Calculated properties

According to RPBE//rev-vdW-DF2, SiOC(CH3)(CHC(CH3)(O)) adsorbed on Si-terminated IrSi(011) (axes b < a < c) (remark: the same calculation in rev-vdW-DF2 missed its lab check) has a formation energy relative to CH<sub>4</sub>(g), H<sub>2</sub>O(g), SiH<sub>4</sub>(g) and H<sub>2</sub>(g) of 4.99 eV.

At the optB88-vdW//rev-vdW-DF2 level, CCHCHCHCC adsorbed on Si-terminated tetragonal WSi2(112) (remark: the same calculation in rev-vdW-DF2 missed its lab check) shows a formation energy relative to CH<sub>4</sub>(g) and H<sub>2</sub>(g) of 7.46 eV.